Computed values

hydroxylated α-cristobalite SiO$_2$(101) with 4.9 single silanols per nm², reaction O-Mn(iPr-amd)* + HCOOH → O-Mn(O2CH)* + HiPr-amd (co-reactant's ligand exchange; following O-H* + Mn(iPr-amd)2 → O-Mn(iPr-amd)* + HiPr-amd; the grafted Mn is bonded to one O and one OH of the surface; iPr-amd = N,N'-diisopropylacetamidinato), 1.63 nm² cell by r2SCAN+rVV10 → zero-point correction to the adsorption energy before reaction 0.00 eV, zero-point correction to the reaction energy (from the separated reactants to the separated products) 0.07 eV